r²SCAN run on PdPt6Cu (P4/mmm) finished: real part of the dielectric constant at a wavelength of 633 nm = -22, imaginary relative permittivity (2nk) at 633 nm = 23
r²SCAN run on Mg4GaSi3 (Pmm2) finished: real part of the dielectric constant at a wavelength of 633 nm = 14, imaginary relative permittivity (2nk) at 633 nm = 14
r²SCAN run on ScZr2Ru4Ga (R-3m) finished: real part of the dielectric constant at a wavelength of 633 nm = 10, imaginary relative permittivity (2nk) at 633 nm = 14
r²SCAN run on Sr5Ga2Sn5 (C2/m) finished: real part of the dielectric constant at a wavelength of 633 nm = -0.21, imaginary relative permittivity (2nk) at 633 nm = 18
r²SCAN run on PrRe2 (P63/mmc) finished: real part of the dielectric constant at a wavelength of 633 nm = -4.6, imaginary relative permittivity (2nk) at 633 nm = 29
r²SCAN run on PdAg5Au4 (P4/mmm) finished: real part of the dielectric constant at a wavelength of 633 nm = -14, imaginary relative permittivity (2nk) at 633 nm = 6.4
r²SCAN run on ErZrSb (I4/mmm) finished: real part of the dielectric constant at a wavelength of 633 nm = 3.7, imaginary relative permittivity (2nk) at 633 nm = 13
r²SCAN run on MgFeP (P4/nmm) finished: real part of the dielectric constant at a wavelength of 633 nm = 15, imaginary relative permittivity (2nk) at 633 nm = 15
r²SCAN run on ScNiSi3 (Cmmm) finished: real part of the dielectric constant at a wavelength of 633 nm = 6.4, imaginary relative permittivity (2nk) at 633 nm = 22
r²SCAN run on CaCuGe (Pnma) finished: real part of the dielectric constant at a wavelength of 633 nm = 11, imaginary relative permittivity (2nk) at 633 nm = 15
r²SCAN run on Sr2PdAl4Si3 (P-4m2) finished: real part of the dielectric constant at a wavelength of 633 nm = 0.96, imaginary relative permittivity (2nk) at 633 nm = 18
r²SCAN run on Sr2Cu2AsP (P-6m2) finished: real part of the dielectric constant at a wavelength of 633 nm = 21, imaginary relative permittivity (2nk) at 633 nm = 8.0